LAK run on cubic TiRe (space group Pm-3m, No. 221), r2SCAN structure finished: ballistic conductance per area (across the (001) plane) = 1.24 ×10¹⁵ S/m², ballistic conductance per area (across the (110) plane) = 1.20 ×10¹⁵ S/m², ballistic conductance per area (across the (111) plane) = 1.20 ×10¹⁵ S/m²